crystal & symmetry & case & functional & result \\
\hline
α-Al₂O₃ & - & La_Al–La_Al complex, charge +1, spin 1/2, about C1 symmetry & DFT-HSE06 & summed spin population Σρ(Al) -0.01 electrons; summed spin population Σρ(La) 0.03 electrons; summed spin population Σρ(O) 0.99 electrons \\
wurtzite AlN & P63mc & Hg on Al's site, charge 0, spin 1/2, about C3v symmetry & DFT-HSE06 & summed spin population Σρ(Al) 0.00 electrons; summed spin population Σρ(Hg) 0.10 electrons; summed spin population Σρ(N) 0.90 electrons \\